Formula; Space group; Case; Functional; Result
SnSiGe2; P3m1; Bi substituting for Sn (next to 4 Ge), 25% Bi; revTPSS; density of states within about 0.4 eV of the Fermi level 0.218 states/eV per atom
Mn2B; No. 140; substitutional cobalt impurity at the manganese site (CoMn), 1-in-16 replacement; HSE06; "density of states within about 0.4 eV of the Fermi level 0.286 states/eV per atom; spin polarisation near the Fermi level 19.27 %; largest spin moment on one atom 2.952 μB"
Magnéli phase Ti6O11; P-1; P substituting for O (site 1 of 11), 1 in 22; PBEsol; "density of states within about 0.4 eV of the Fermi level 0.515 states/eV per atom; net spin moment of the cell 0.001 μB; largest spin moment on one atom 0.000 μB; spin polarisation near the Fermi level 26.00 %"
IrIn2O6; Pnnm; neutral In vacancy, 36-atom cell; r²SCAN; density of states within about 0.4 eV of the Fermi level 0.474 states/eV per atom